Calculated properties

| Compound | Case | Functional | Remark | Result |
|---|---|---|---|---|
| amorphous SiO2 with 4.1 OH per nm² | WCl5 adsorbed, 1.45 nm² cell | r2SCAN+rVV10 | one patch of a glass that a learned potential made; the slab has a lower form | shortest W–O distance between the molecule and the surface (W in the molecule, O in the surface) 2.20 Å; shortest Cl–H distance between the molecule and the surface (Cl in the molecule, H in the surface) 2.15 Å; largest relative W–Cl bond length change (elongation) in the adsorbed molecule 5 %; Bader net charge of the adsorbate -0.04 e |
| Cu2O(100) with a bridging OH density of 5.6 nm⁻², as a model of the native oxide on Cu | WCl5 adsorbed, cell footprint 1.43 nm² | r2SCAN+rVV10 | a lower, reacted state exists; an electron probably moves on adsorption; includes a rearrangement of the surface | shortest W–O distance between the molecule and the surface (W in the molecule, O in the surface) 2.00 Å; shortest Cl–Cu distance between the molecule and the surface (Cl in the molecule, Cu in the surface) 2.35 Å; shortest Cl–H distance between the molecule and the surface (Cl in the molecule, H in the surface) 2.41 Å; largest relative W–Cl bond length change (elongation) in the adsorbed molecule 9 %; Bader net charge of the adsorbate -0.80 e |